DFT results

Task: estimate the r2SCAN+rVV10 result for Ba4SiP4 [P-43n].
Answer: density 4.22 g/cm³, energy above competing phases -32 meV/atom and cohesive energy 4.31 eV/atom

Task: estimate the r²SCAN result for Sc4GaS3 [R-3m].
Answer: density 3.89 g/cm³, energy above competing phases 45 meV/atom, cohesive energy 5.21 eV/atom and states at Fermi level 0.47 per eV per atom

Task: estimate the r²SCAN result for rock-salt TiC [Fm-3m].
Answer: density 4.91 g/cm³, energy above competing phases -47 meV/atom, cohesive energy 7.12 eV/atom and states at Fermi level 0.12 per eV per atom
Experimentally, it has a density of 4.9 g/cm³ (fibre) and a cohesive energy of 328 kcal/mol.

Task: estimate the r2SCAN+rVV10 result for B1 magnesium monosulfide.
Answer: density 2.69 g/cm³, energy above competing phases -847 meV/atom and cohesive energy 4.14 eV/atom
In the lab, it shows a density of 2.68 g/cm³ (cubic, theoretical density) and a cohesive energy of 739 kJ/mol (heats of formation).

Task: estimate the r2SCAN+rVV10 result for BiGa2S4 [P4/nnc].
Answer: density 4.71 g/cm³, energy above competing phases -27 meV/atom and cohesive energy 3.71 eV/atom

Q: What does GGA-PBEsol give for YCu2Ge2 [I4/mmm]?
A: The density is 7.35 g/cm³, the energy above competing phases is -49 meV/atom and the states at Fermi level is 0.24 per eV per atom.

Task: estimate the r2SCAN+U+rVV10 result for Sr2Fe3Sb(PO4)6 [R3].
Answer: density 3.85 g/cm³ and energy above competing phases 2 meV/atom

Task: estimate the r²SCAN result for TiGe4O10 [P-1].
Answer: density 5.79 g/cm³, energy above competing phases 22 meV/atom and cohesive energy 5.34 eV/atom

Task: estimate the r²SCAN result for La5CS4 [I4/m].
Answer: density 5.59 g/cm³, energy above competing phases 14 meV/atom, cohesive energy 5.91 eV/atom and states at Fermi level 0.42 per eV per atom

Q: What does r2SCAN+rVV10 give for Y5Te7 [C2/m]?
A: The density is 5.81 g/cm³, the energy above competing phases is 34 meV/atom, the cohesive energy is 4.92 eV/atom and the states at Fermi level is 0.23 per eV per atom.

Task: estimate the r²SCAN result for Ba3Al3Si2 [P63/mmc].
Answer: density 4.25 g/cm³, energy above competing phases 35 meV/atom, cohesive energy 3.68 eV/atom and states at Fermi level 0.54 per eV per atom

Q: What does r²SCAN give for V6CrGe [Pm-3]?
A: The density is 6.77 g/cm³, the energy above competing phases is 19 meV/atom, the cohesive energy is 4.59 eV/atom and the states at Fermi level is 0.50 per eV per atom.